Simulation summary

the gas-phase silylation WOF4 + SiH4 → WO(SiH3)F3 + HF by CCSD(T)//ωB97X-D3(BJ) (ωB97X-V for some structures) (remark: not checked against measurements; its basis overbinds saddles with such heavy atoms, so the barrier is probably too low) => singlet TS enthalpy relative to isolated reactants (T = 298 K) 191.0 kJ mol⁻¹
gas-phase reaction ZnH(OSiMe3) → Zn + SiMe3(OH) by r2SCAN-D4//PBE0-D3(BJ) (remark: not checked against measurements) => enthalpy of activation, ΔH‡, at T = 298 K for one step 268.7 kJ mol⁻¹
the gas-phase silylation Rh(CH2CHCH2)3 + SiHCl3 → Rh(CH2CHCH2)2(SiCl3) + CH3CHCH2 by ωB97M-V//ωB97X-D3(BJ) (remark: not checked against measurements) => singlet TS enthalpy relative to isolated reactants (T = 298 K) 25.4 kJ mol⁻¹
the gas-phase protolysis Cu(iPr-amd) + N2H4 → Cu(NH2NH) + HiPr-amd, HiPr-amd: N,N'-diisopropylacetamidine, iPr-amd: N,N'-diisopropylacetamidinate by PW6B95-D3(BJ)//ωB97X-D3(BJ) (remark: the same calculation in ωB97M-V missed its lab check on activation energies; the saddle lies below the separated products) => singlet TS enthalpy relative to isolated reactants (T = 298 K) -67.3 kJ mol⁻¹
gas-phase formation of WO(SiHCl2)Cl3 and HCl from WOCl4 and SiH2Cl2 by silylation by PW6B95-D3(BJ)//ωB97X-D3(BJ) (ωB97X-V for some structures) (remark: not checked against measurements) => singlet TS enthalpy relative to isolated reactants (T = 298 K) 134.2 kJ mol⁻¹
the gas-phase reaction ZnH2 + H2S → ZnH(SH) + H2 by ωB97M(2)//PBE0-D3(BJ) (remark: not checked against measurements; the barrier from the reactants' complex may be much higher) => ΔH‡ (298 K), one step, relative to separated reactants 68.6 kJ mol⁻¹
gas-phase reaction MoH2Cp2 + Si(O)(OSiH3)2 → MoH(OSiH(OSiH3)2)Cp2, second reactant: a molecular model of a silanone, which is an Si=O; surface modeled: silica by r2SCAN-D4//ωB97X-D3(BJ) (remark: not checked against measurements) => singlet TS enthalpy relative to isolated reactants (T = 298 K) -37.3 kJ mol⁻¹
bimolecular oxidative-addition reaction between Co(CO)3(g) and H2O(g) producing CoH(OH)(CO)3(g) by r2SCAN-D4//ωB97X-D3(BJ) (remark: the same calculation in ωB97M-V missed its lab check on activation energies) => Δ‡H at 298 K (doublet PES, referenced to separated reactants) 69.2 kJ mol⁻¹
gas-phase reaction Sc(Me-amd)3 → Sc(Me-amd)2(CH3) + CH3NCNCH3, Me-amd: N,N'-dimethylacetamidinate by r2SCAN-D4//PBE0-D3(BJ) (remark: the same calculation in ωB97M-V missed its lab check on main-group barriers; the saddle lies below the separated products; a bond opens before this saddle, over an unknown barrier) => ΔH‡ at 298 K for one step 230.6 kJ mol⁻¹
the gas-phase reaction Hf(iBu)(OMe)3 → HfH(OMe)3 + Me2C=CH2 by ωB97M-V//PBE0-D3(BJ) (remark: not checked against measurements) => enthalpy of activation, ΔH‡, at T = 298 K for one step 132.4 kJ mol⁻¹, one-step free-energy barrier, ΔG‡, at T = 298 K and p = 1 bar 134 kJ mol⁻¹, one-step free-energy barrier, ΔG‡, at T = 500 K and p = 1 bar 135 kJ mol⁻¹, one-step free-energy barrier, ΔG‡, at T = 700 K and p = 1 bar 136 kJ mol⁻¹
gas-phase reaction Al(Me-amd)(CH3)2 → Al(CH3NC(CH2)NCH3)(CH3) + CH4, Me-amd: N,N'-dimethylacetamidinate by RPBE//PBE0-D3(BJ) (remark: the same calculation in ωB97M-V missed its lab check on main-group barriers) => ΔH‡ at 298 K for one step 245.8 kJ mol⁻¹
gas-phase reaction TaCl4(OEt) → TaCl4(OH) + C2H4 by CCSD(T)//PBE0-D3(BJ) (remark: not checked against measurements) => enthalpy of activation, ΔH‡, at T = 298 K for one step 195.0 kJ mol⁻¹